DFT results

Au (space group Fm$\bar{3}$m, #225), isolated [100] wire in vacuum, 1.07 nm in diameter,, temperature 300 K, axial current flow, 21 atoms in the 1D unit cell; PBEsol + non-self-consistent spin-orbit coupling on rescaled r2SCAN geometries (remark: not checked against measurements); ballistic conductance: 8.76 G₀; ballistic conductance per cross-sectional area: 0.775 ×10¹⁵ S/m²; ratio to the bulk's ballistic conductance per area: 0.878; ratio to the bulk's conductivity (at the same constant relaxation time): 0.612